Computed values

Co3Ga2 (P4/mmm, tetragonal) by r²SCAN (remark: doubtful) → DOS near EF (about ±0.2 eV) 0.529 states/eV per atom, spin polarisation near the Fermi level -33.34 %, Voigt–Reuss–Hill shear modulus 86.53 GPa, E_Hill 223.8 GPa, elastic modulus C11 237.1 GPa, elastic modulus C12 150.6 GPa
(110)-oriented Mg3Zn2Sn surface (P4/mmm, tetragonal), 7.0 Å film by HSE06 → DOS near EF (about ±0.2 eV) 0.318 states/eV per atom
(100)-oriented ordered Ta0.5Nb1.5C surface (Pmn2_1, orthorhombic), 6.1 Å film by r²SCAN → DOS near EF (about ±0.2 eV) 0.712 states/eV per atom
(110)-oriented molybdenum diarsenide surface (C2/m, monoclinic), 6.1 Å film by PBEsol → DOS near EF (about ±0.2 eV) 0.743 states/eV per atom
Ni2Sn3 (P6_3/mmc, hexagonal) by PBEsol → DOS near EF (about ±0.2 eV) 0.340 states/eV per atom, Voigt–Reuss–Hill shear modulus 52.40 GPa, E_Hill 135.5 GPa, elastic modulus C11 169.0 GPa, elastic modulus C12 87.64 GPa, elastic modulus C13 71.09 GPa
(110)-oriented Ti2TaSn surface (P4/mmm, tetragonal), 7.2 Å film by mBEEF → DOS near EF (about ±0.2 eV) 0.978 states/eV per atom
SrPtAs, (11-20)-oriented film, about 11 Å thick (on the ordered crystal's own axes) by HISS+SOC → DOS near EF (about ±0.2 eV) 0.275 states/eV per atom
Ni5Ge, (100)-oriented film, about 11 Å thick, with Co for the outermost Ni by PBEsol → DOS near EF (about ±0.2 eV) 1.361 states/eV per atom, spin polarisation near the Fermi level -57.60 %, maximum atom-resolved spin moment 1.597 μB
(010)-oriented HfPdSi surface (P2_1/m, monoclinic), 5.8 Å film by HSE06 → DOS near EF (about ±0.2 eV) 0.385 states/eV per atom
(11-20)-oriented Ni3Cu2Ga surface (P-3m1, trigonal), 7.9 Å film by HSE06 → DOS near EF (about ±0.2 eV) 0.263 states/eV per atom
(001)-oriented NbCuSn surface (Pnma, orthorhombic), 11.8 Å film by r2SCAN+SOC → DOS near EF (about ±0.2 eV) 0.475 states/eV per atom
(100)-oriented Co6Pd surface (I4/mmm, tetragonal), 3.8 Å film by r2SCAN+rVV10 → DOS near EF (about ±0.2 eV) 0.939 states/eV per atom, spin polarisation near the Fermi level -68.25 %, maximum atom-resolved spin moment 2.159 μB
(100)-oriented V5Pd surface (C2/m, monoclinic), 8.9 Å film by r²SCAN → DOS near EF (about ±0.2 eV) 0.973 states/eV per atom
LaZnAsN (R3m), (11-20) surface, 7.9 Å film by r2SCAN+SOC → DOS near EF (about ±0.2 eV) 0.649 states/eV per atom
(100)-oriented Pt4Cu3 surface (I4/mmm, tetragonal), 6.8 Å film by r2SCAN+SOC → DOS near EF (about ±0.2 eV) 0.758 states/eV per atom
(10-10)-oriented Mg6Pt2Ag surface (P-3m1, trigonal), 8.0 Å film by HSE12 (remark: doubtful) → DOS near EF (about ±0.2 eV) 0.289 states/eV per atom
(010)-oriented VPd11 surface (Cmmm, orthorhombic), 5.8 Å film by r2SCAN+SOC → DOS near EF (about ±0.2 eV) 1.216 states/eV per atom
Hf2SiAsTe2 (P-4m2) by r2SCAN+D3(BJ) → DOS near EF (about ±0.2 eV) 0.215 states/eV per atom
FeCoNi3 (Cmcm) by PBEsol → DOS near EF (about ±0.2 eV) 0.938 states/eV per atom, spin polarisation near the Fermi level -65.66 %, Voigt–Reuss–Hill shear modulus 113.5 GPa, E_Hill 292.2 GPa, maximum atom-resolved spin moment 2.713 μB, Poisson's ratio (Hill) 0.288
VGeSb, (100)-oriented film, about 7 Å thick (on the ordered crystal's own axes), with Ti for the outermost V by HSE06 → DOS near EF (about ±0.2 eV) 0.470 states/eV per atom
Ta4Rh, (110)-oriented film, about 10 Å thick ({310} on the underlying cubic axes), with Nb for the outermost Ta by TASK → DOS near EF (about ±0.2 eV) 1.071 states/eV per atom
(110)-oriented Pt5Cu surface (P4/mmm, tetragonal), 5.8 Å film by LDA (remark: doubtful) → DOS near EF (about ±0.2 eV) 1.636 states/eV per atom
RuRhCoAl (P3m1), (11-20) surface, 5.4 Å film by r²SCAN → DOS near EF (about ±0.2 eV) 0.671 states/eV per atom, spin polarisation near the Fermi level -19.36 %, maximum atom-resolved spin moment 2.231 μB
Fe2CoPd3 (P4/mmm), (101) surface, 10.3 Å film by HSE06 → DOS near EF (about ±0.2 eV) 0.346 states/eV per atom, spin polarisation near the Fermi level -36.06 %, maximum atom-resolved spin moment 3.528 μB